First-principles data

With r2SCAN, we obtain for an O atom (bonded to 2 In and 2 Ga; 3.05 Å from the defect) at interstitial H (charge -1; as H on metal; nearest metals Ga at 1.6 Å, Zn at 2.9 Å, Ga at 3.2 Å, In at 3.2 Å and Ga at 3.3 Å) in a-InGaZnO₄ (remark: not checked against measurements; a learned potential made the glass; usually not the lowest form at this charge; without the cell's charged background, about 0.2 eV higher per unit of positive charge; with the core hole its sign may differ) an O 1s XPS binding energy shift (initial-state approximation) referenced to the mean of all O sites in the defect-free film of 0.33 eV and a defect-induced initial-state shift in the O 1s binding energy of the same atom of -0.27 eV.